First-principles data

[PET-OMat-S+D3(BJ) (machine-learned potential)] In2Ga2Se3Te in P3m1, +1.12% shear strain between [11-20] and [1-100]: strain energy = 0.202 meV atom⁻¹, tangential stress = 0.234 GPa
[DFT (PBE)] tetragonal CsRbSn₂Br₆ in P4/mmm, +3% biaxial strain parallel to (100), zero out-of-plane strain (remark: doubtful): strain energy = 10.12 meV atom⁻¹
[EAM (force field)] orthorhombic Fe₂CoPtNi₄ in Pmmm, +0.75% shear, axes [100] and [010]: strain energy = 0.204 meV atom⁻¹, tangential stress = 0.764 GPa
[PBEsol+D3(BJ)] MgZn3Se4 in P3m1, +4.5% biaxial strain in the (0001) plane, other dimensions held: strain energy = 38.46 meV atom⁻¹, average of the two in-plane principal stresses (tension taken as positive) = 5.382 GPa
[PET-OMat-S (machine-learned potential)] beta-copper monochloride, biaxial ε∥ = +2%, (0001) plane: strain energy = 3.088 meV atom⁻¹, average of the two in-plane principal stresses (tension taken as positive) = 1.359 GPa
[SevenNet-0 (machine-learned potential)] orthorhombic Ba₃Ti₂SnO₉ in Cmmm, +1.12% shear, axes [010] and [100]: strain energy = 0.459 meV atom⁻¹, tangential stress = 0.963 GPa
[PET-OMAD-S (machine-learned potential)] tetragonal MgZnO₂ in P4mm, under uniaxial strain of -1.5% in the [001] direction: strain energy = 1.417 meV atom⁻¹, longitudinal stress in uniaxial tension (+) or compression (−) = -3.209 GPa
[PET-OMat-S (machine-learned potential)] Mg2TlInH6 in P4/mmm, +3.6% biaxial strain in the (100) plane: strain energy = 6.744 meV atom⁻¹, average of the two in-plane principal stresses (tension taken as positive) = 2.153 GPa
[r2SCAN meta-GGA] cubic Laves phase MgZn₂, biaxial ε∥ = -3%, (001) plane (remark: doubtful): strain energy = 16.47 meV atom⁻¹
[PET-MAD-S 1.6 (machine-learned potential)] rhombohedral PdAu in R3̄m, +3.6% biaxial strain parallel to (101̄0), zero out-of-plane strain: strain energy = 36.73 meV atom⁻¹, average of the two in-plane principal stresses (tension taken as positive) = 9.199 GPa
[PET-OMAD-S (machine-learned potential)] CdGeN2 in R3m, -1% biaxial strain in the (0001) plane: strain energy = 1.713 meV atom⁻¹, average of the two in-plane principal stresses (tension taken as positive) = -2.041 GPa
[DFT (PBE)] orthorhombic Zr₂O₃S in Pmm2, biaxial ε∥ = +1%, (001) plane: strain energy = 2.004 meV atom⁻¹, average of the two in-plane principal stresses (tension taken as positive) = 1.998 GPa
[rigid-ion Morse (force field)] t-zirconium(IV) oxide, +2.4% biaxial strain parallel to (001), zero out-of-plane strain (remark: doubtful): strain energy = 29.20 meV atom⁻¹, average of the two in-plane principal stresses (tension taken as positive) = 16.72 GPa
[DFT (PBEsol)] tetragonal Si₂C₃ in I4̄m2, under uniaxial strain of -2.4% in the [001] direction: strain energy = 7.166 meV atom⁻¹, longitudinal stress in uniaxial tension (+) or compression (−) = -9.807 GPa
[rigid-ion Morse (force field)] wurtzite MgO in P63mc, +0.8% uniaxial strain along [11-20]: strain energy = 0.156 meV atom⁻¹, longitudinal stress in uniaxial tension (+) or compression (−) = 0.507 GPa
[PET-OMat-S (machine-learned potential)] Li2Ag4ZnPb in R-3m, -3.6% biaxial strain in the (0001) plane: strain energy = 15.58 meV atom⁻¹, average of the two in-plane principal stresses (tension taken as positive) = -3.861 GPa
[r2SCAN meta-GGA] Ni2P in P-62m, -3.6% uniaxial strain along [0001] (remark: doubtful): strain energy = 6.147 meV atom⁻¹
[PET-OMAD-S+D3(BJ) (machine-learned potential)] orthorhombic CdHg₂ZnS₄ in Amm2, biaxial ε∥ = +4.5%, (100) plane: strain energy = 28.34 meV atom⁻¹, average of the two in-plane principal stresses (tension taken as positive) = 4.458 GPa
[PBE+D3] cinnabar-type mercury monoxide, under uniaxial strain of +0.75% in the [11̄00] direction: strain energy = 0.183 meV atom⁻¹, longitudinal stress in uniaxial tension (+) or compression (−) = 0.485 GPa
[MEAM (force field)] cubic FeCoMn₂ in F4̄3m, +2% biaxial strain parallel to (111), zero out-of-plane strain: strain energy = 11.08 meV atom⁻¹, average of the two in-plane principal stresses (tension taken as positive) = 7.191 GPa
[SevenNet-l3i5 (machine-learned potential)] hexagonal ZrWC₂ in P6̄m2, biaxial ε∥ = +1.2%, (0001) plane: strain energy = 5.345 meV atom⁻¹, average of the two in-plane principal stresses (tension taken as positive) = 5.761 GPa
[CHGNet 0.3.0 (machine-learned potential)] tetragonal Sr₂TiCoO₆ in P4/mmm, under uniaxial strain of +3% in the [001] direction: strain energy = 3.698 meV atom⁻¹, longitudinal stress in uniaxial tension (+) or compression (−) = 3.662 GPa
[CHGNet 0.3.0 (machine-learned potential)] wurtzite CdS in P63mc, +2.4% biaxial strain in the (11-20) plane, other dimensions held: strain energy = 9.878 meV atom⁻¹, average of the two in-plane principal stresses (tension taken as positive) = 2.295 GPa
[DFT (PBE)] tetragonal Li₂PdH₄ in I4/mmm, biaxial ε∥ = +3%, (001) plane: strain energy = 3.951 meV atom⁻¹, average of the two in-plane principal stresses (tension taken as positive) = 2.391 GPa